DFT results

Task: estimate the HISS result for C incorporated on the N sublattice (C_N) (site 3 of 4) in Ga2Al3N4P in R3m (1 in every 12 substituted).
Answer: density of states within about 0.4 eV of the Fermi level 0.034 states/eV per atom

Q: What does r2SCAN give for a neutral Rh vacancy (4-fold site) in Mg4Rh7As6 in Im-3m (34-atom cell, from the pure elements)?
A: The formation energy is 1.4 eV.

Task: estimate the r2SCAN+SOC result for Sc incorporated on the Nb sublattice (Sc_Nb) (site 3 of 7) in Ti3Nb13 in Amm2 (1 in every 26 substituted) (remark: doubtful: it includes the strain energy of another functional's geometry).
Answer: substitution energy 0.5 eV

Task: estimate the HSE06+D3(BJ) result for a neutral Zr-site vacancy (V_Zr) in ZrS2I2 in C2/m (30-atom supercell) (remark: doubtful: a hybrid seldom loses a moment, so this one has probably kept a false state from its start).
Answer: theoretical widest gap near the Fermi level 0.593 eV, theoretical gap between filled and empty levels 0.396 eV, net spin moment of the cell 0.001 μB and largest spin moment on one atom 0.327 μB

Task: estimate the HSE06 result for a neutral Na-on-Sc antisite in Cs2NaScH6 in Fm-3m (40-atom cell).
Answer: theoretical widest gap near the Fermi level 3.062 eV, theoretical gap between filled and empty levels 0.502 eV, net spin moment of the cell 2 μB and largest spin moment on one atom 0.274 μB

Q: What does N12 give for Cs2ZnP2Se6 in P-1?
A: The theoretical widest gap near the Fermi level is 1.879 eV and the theoretical gap between filled and empty levels is 1.879 eV.

Task: estimate the r2SCAN result for Mg3Pd2Ag3 in P-62m.
Answer: lattice constant a 7.278 Å, lattice constant c 2.993 Å, density 7.371 g/cm³, mean distance to the nearest neighbour 2.748 Å and shortest distance between two atoms 2.668 Å

Task: estimate the LDA result for LiAuH2 in R-3m (remark: doubtful: it includes the strain energy of another functional's geometry).
Answer: formation energy -0.3 eV/atom

Q: What does PBEsol give for Al incorporated on the Zn sublattice (Al_Zn) in CsRb3Zn2Sn2 in Pm (1 in every 8 substituted)?
A: The substitution energy is 0.5 eV.

Task: estimate the WC result for the (110) GaTaO4 surface in C2/m (10.8 Å thick) (remark: doubtful: it includes the strain energy of another functional's geometry).
Answer: surface energy 0.8 J/m2

Q: What does LAK give for Sb incorporated on the Se sublattice (Sb_Se) (next to 3 W) in TaW3S4Se4 in Pmm2 (1 in every 8 substituted)?
A: The density of states within about 0.4 eV of the Fermi level is 0.414 states/eV per atom.

Task: estimate the HSE06 result for S incorporated on the N sublattice (S_N) (site 1 of 6) in Sn2GeSi3N8 in Cm (1 in every 16 substituted).
Answer: theoretical widest gap near the Fermi level 1.034 eV and theoretical gap between filled and empty levels 0.000 eV